Simulation summary

LDA run on Sr2Mg2CdAgSn4 (C222) finished: energy of formation = -0.46 eV per atom
r²SCAN run on LiZnH3 (R-3c, rhombohedral) finished: energy of formation = -0.12 eV per atom
PET-MAD-S 1.6 (machine-learned potential) run on Sn2C9Si (P3m1) finished: energy of formation = 1.04 eV per atom
WC run on HgZn4SSe4 (R3m, rhombohedral) (remark: doubtful: it includes the strain energy of another functional's geometry) finished: energy of formation = -0.54 eV per atom
r²SCAN run on AgSbSe2 (Pnma) finished: energy of formation = -0.22 eV per atom [lab value: AgSbSe2 (Fm-3m): formation enthalpy -91 kJ/mol, or -0.236 eV/atom (298 K, EMF)]
HSE06 run on Hg3ZnSeTe3 (Cm, monoclinic) finished: energy of formation = -0.37 eV per atom
LDA run on cadmium aluminum sulfide (R-3m, rhombohedral) finished: energy of formation = -1.00 eV per atom
PBEsol run on LuTeF (R-3m, rhombohedral) finished: energy of formation = -2.42 eV per atom
SevenNet-l3i5 (machine-learned potential) run on Ca2PtN2 (I4/mmm, tetragonal) finished: energy of formation = -0.71 eV per atom
PBEsol run on MgFe2SiP (I4mm, tetragonal) finished: energy of formation = -0.54 eV per atom
HSE06 run on Ni6SnSb (P-6m2, hexagonal) finished: energy of formation = -0.16 eV per atom
r²SCAN run on Hf2Pt2S2Te5Se (Cm, monoclinic) finished: energy of formation = -0.74 eV per atom